Simulation summary

[PBEsol] α-cristobalite SiO2(101) slab bearing 4.9 single silanols (≡Si-OH) per square nanometer of surface, band of the Hf-O stretch of OH bonded to Hf (mixed with the Hf-O stretch of O bonded to Hf and Si; the lower in wavenumber of 2 such; one mode per cell) at the reacting site after the step Hf-O-H* + SiH(NMe2)3 → Hf-O-SiH(NMe2)2* + HNMe2 (earlier: HfCl4 binds at O-H and loses Cl as HCl, then H2O replaces the grafted group's Cl with OH, releasing HCl (three times)), 1.6 nm² per periodic cell (remark: such values missed their lab check in r2SCAN+rVV10; the product may have lower forms; less sure, as it couples to atoms that were held): harmonic frequency = 507 1/cm